Calculated properties

the study of a defect (r²SCAN, against HSE06's band edges, with one trapped carrier's self-interaction removed) gives Cu(Mg) in tetragonal MgZn₃Se₄ (space group #121) a defect's formation energy in mid-gap, under the growth that favours it of 0.22 eV.
the study of a defect (r²SCAN, against HSE06's band edges) gives Feᵢ in rhombohedral Zn₂Ga₂O₅ (space group #160) a defect's formation energy in mid-gap, under the growth that favours it of 0.47 eV and an interstitial's formation energy in mid-gap, from its element of 0.47 eV.
the study of a defect (r²SCAN, against HSE06's band edges, with one trapped carrier's self-interaction removed) gives Naᵢ in monoclinic Ca₂Zr₃O₈ (space group #12) a defect's formation energy in mid-gap, under the growth that favours it of -0.95 eV and a mid-gap cost of interstitial Na from its element of -1.03 eV.
the study of a defect (r²SCAN+rVV10, against HSE06's band edges) gives Hᵢ in tetragonal AgCd₂AlTe₄ (space group #121) a defect's formation energy in mid-gap, under the growth that favours it of 1.86 eV.